First-principles data

[PBEsol + Boltzmann transport with a constant mean free path] Au4Ca5 in P2_1/c, #14, DFT-r2SCAN optimised structure, c0 < a0 < b0 (remark: not checked against measurements): transverse orbital magnetoresistance Δρ/ρ (averaged over three axes, with field times mean free path at 100 T nm) = 5.0 %, transverse orbital magnetoresistance Δρ/ρ (averaged over three axes, with field times mean free path at 1000 T nm) = 97 %, longitudinal orbital magnetoresistance Δρ/ρ (averaged over three axes, with field times mean free path at 100 T nm) = 3.0 %, longitudinal orbital magnetoresistance Δρ/ρ (averaged over three axes, with field times mean free path at 1000 T nm) = 38 %
[HISS] S-decorated O vacancy near the interface of amorphous SiO2 on amorphous InGaZnO4 (interface model 2), at a depth of 2.3 Å in amorphous InGaZnO4 from interface 1 (remark: one site in one model; the defect moves or rebonds away from this site; an unsure charge correction; a lower structure may be missing; includes a wider rearrangement of the stack; not checked against measurements): passivation reaction energy (negative if exothermic) exchanging atoms with orthorhombic S8 (Fermi level at mid-gap of amorphous InGaZnO4) = 2.04 eV, passivation reaction energy (negative if exothermic) from H2S, releasing H2 (Fermi level at mid-gap of amorphous InGaZnO4) = 2.54 eV
[scalar-relativistic CCSD(T)] isolated system of one neutral silver atom and one neutral rhenium atom, ΔE = E_pair − ΣE_atom, lowest electronic state identified (remark: not checked against measurements; lacks spin-orbit coupling, which matters here): interaction energy (1.1 Å apart) = 161.7 eV, interaction energy (1.2 Å apart) = 103.2 eV, interaction energy (1.3 Å apart) = 66.81 eV, interaction energy (1.4 Å apart) = 43.92 eV, interaction energy (1.5 Å apart) = 29.08 eV, interaction energy (1.6 Å apart) = 19.25 eV
[HSE06 ΔSCF on r2SCAN+rVV10 geometries] clean (-111)-oriented monoclinic HfO2 surface, O atom (bonded to N, and to Hf of the surface) of intact adsorbed N2O, 0.76 nm⁻² coverage (remark: its lab check passed, but had no case like this; less sure, as electrons probably drifted into a level that the hole pulls down): core-level O 1s binding energy (from the vacuum level of the adsorbate-free surface, calibrated to one measured line) = 541.11 eV, core-level O 1s binding-energy shift (relative to the substrate's own line) = 5.62 eV
[r2SCAN ΔSCF on r2SCAN+rVV10 geometries] bare α-Al2O3(0001), Ta atom (in C8H24N4Ta; bonded to 4 N, and to O of the surface) of reacted Ta(NMe2)5 (split into C8H24N4Ta (on Al and O) and C2H6N (on Al)), coverage 0.73 per nm² (remark: not checked against measurements; other products may be lower; less sure for a transition metal in a compound): initial-state part of the Ta 4f7/2 shift (relative to Ta bonded to 5 N in gaseous Ta(NMe2)5) = 2.45 eV
[r2SCAN+rVV10] rutile TiO2 with 2 Ti replaced by Al and 1 oxygen vacancy in a supercell of 16 formula units, lowest-energy config. found, (100) film, ε_biaxial = -1%, SG Cm (remark: not checked against measurements; the rutile cell can't hold a distortion that may lower it): strain energy relative to the stress-free cell = 6.1 meV per formula unit, mean in-plane stress (positive if tensile) = -3.3 GPa
[DFT-r2SCAN] amorphous InGaZnO4, O atom (bonded to 2 In, 1 Ga and 1 Zn; 3.43 Å from the defect) at interstitial H (charge -1; as a hydroxyl; nearest metals Zn at 2.4 Å, Ga at 2.7 Å, In at 2.8 Å, In at 2.9 Å and Zn at 3.3 Å) (remark: such values missed their lab check; a learned potential made the glass; metals trap two of the electrons, and in HSE06 such forms are almost never as stable as charge +1; includes a lasting rearrangement of the glass): quadrupole coupling C_Q of ¹⁷O = 2.28 MHz, field-gradient asymmetry η = 0.65
[scalar-relativistic ωB97M-V] isolated system of one neutral xenon atom and one neutral rhenium atom, collision treated classically, repulsive wall only, lowest state found, as a function of relative translational energy (remark: not checked against measurements): momentum-transfer cross section (at 100 eV) = 5.95 Å², momentum-transfer cross section (at 300 eV) = 3.83 Å², momentum-transfer cross section (at 1000 eV) = 2.19 Å², momentum-transfer cross section (at 3000 eV) = 1.23 Å²
[DFT-r2SCAN] amorphous oxide with a metal composition of In:Ga:Zn = 1:3:2, O vacancy (charge +1; the missing O was bonded to 1 In and 2 Ga; nearest metals Ga at 1.8 Å, Ga at 1.9 Å, In at 2.7 Å, Zn at 3.4 Å and In at 3.5 Å) (remark: not checked against measurements; a learned potential made the glass; this form is never the stable one in HSE06): standard deviation of the whole ESR pattern from In, Ga and H hyperfine splittings = 46.5 mT, standard deviation of the whole ESR pattern from In, Ga and H hyperfine splittings (without the nucleus that adds most) = 32.8 mT, participation ratio of the spin (as a share of a cell of about 170 atoms) = 0.053
[r2SCAN+rVV10 on rescaled rev-vdW-DF2 geometries] single copper atom substituted into the tungsten lattice 2.2 Å beneath the (110) face (remark: the same calculation in rev-vdW-DF2 missed its lab check on pure metals): substitution energy (Cu taken from solid Cu, W returned to solid W) = 1.57 eV, segregation energy (from the like site 4.4 Å deep, negative if this site is favored) = -0.05 eV
[DD-RSH-CAM] Al7ScN8 in Cm, #8, H_{N} defect, ordered alloy, 4b site with 3 Al and 1 Sc nearest neighbors at an average distance of 1.91 Å: transition level above valence band (0/-1) = 4.70 eV, transition level below conduction band (0/-1) = 1.31 eV, transition level above valence band (-1/-2) = 5.34 eV, transition level below conduction band (-1/-2) = 0.68 eV
[DD-PBE0] interstitial O2 molecule in amorphous In-Ga-Zn oxide (In:Ga:Zn = 1:4:1), EF at CBM, vs. O2(g), site bordering a void, molecular O2 with S = 1 for q = 0, one O without metal bonds, the other with O–In bond length 2.62 Å (remark: a learned potential made the glass; not checked against measurements, and a related check on crystals missed; without dispersion; one site in one model): formation energy (charge -1) = -0.09 eV, formation energy (charge -2) = -1.38 eV